First-principles data

Task: estimate the PBEsol+SOC result for Re2CoZn (space group P4mm).
Answer: DOS within ~0.2 eV of EF 0.788 states/eV per atom, maximum local spin moment 0.856 μB and maximum absolute local orbital moment 0.078 μB

Q: What does HSE06 give for C49 titanium disilicide (space group Cmcm) ((100)-plane biaxial strain: -2%)?
A: The DOS within ~0.2 eV of EF is 0.197 states/eV per atom, the energy relative to the unstrained structure is 10.70 meV per atom and the mean in-plane normal stress in the tension-positive convention is -6.275 GPa.

Q: What does PBEsol give for Ta2Al (space group I4/mmm)?
A: The DOS within ~0.2 eV of EF is 0.963 states/eV per atom and the mean Fermi velocity ⟨vF⟩ is 3.075 10⁵ m/s.

Q: What does r2SCAN give for CoAlCu (space group I4mm)?
A: The DOS within ~0.2 eV of EF is 0.435 states/eV per atom, the mean Fermi velocity ⟨vF⟩ is 4.307 10⁵ m/s, the Voigt–Reuss–Hill shear modulus is 86.73 GPa, the E_Hill is 223.7 GPa, the Voigt-Reuss-Hill Poisson ratio ν_VRH is 0.289 and the longitudinal wave velocity of the polycrystalline aggregate is 6.395 km s⁻¹.

Task: estimate the r2SCAN result for AgCu5 (space group P4/mmm) (20 GPa).
Answer: DOS within ~0.2 eV of EF 0.268 states/eV per atom

Task: estimate the HSE06 result for TiMo2Ru (space group I4/mmm).
Answer: DOS within ~0.2 eV of EF 0.287 states/eV per atom

Task: estimate the r2SCAN+rVV10 result for IrNi5 (space group Cmmm) (-2.25% (010) biaxial strain, out-of-plane dimension fixed).
Answer: DOS within ~0.2 eV of EF 1.105 states/eV per atom, spin polarisation near the Fermi level -65.70 % and maximum local spin moment 0.832 μB

Task: estimate the TM result for Pt4CuAl3 (space group P4/mmm) (keeping the Ni4CuAl3 lattice).
Answer: DOS within ~0.2 eV of EF 0.336 states/eV per atom

Q: What does PBEsol give for Hf3VCN3 (space group Pmmm) (keeping the Hf3TiCN3 lattice) (remark: doubtful)?
A: The DOS within ~0.2 eV of EF is 0.407 states/eV per atom and the maximum local spin moment is 1.427 μB.

Q: What does WC+SOC give for Ta2Ru (space group I4/mmm)?
A: The DOS within ~0.2 eV of EF is 0.928 states/eV per atom and the mean Fermi velocity ⟨vF⟩ is 3.664 10⁵ m/s.

Task: estimate the HISS result for NbRuB (space group P-62m).
Answer: DOS within ~0.2 eV of EF 0.444 states/eV per atom

Task: estimate the PBEsol result for ordered In0.25Ga0.75Sb0.75As0.25 (space group Cm).
Answer: DOS within ~0.2 eV of EF 0.043 states/eV per atom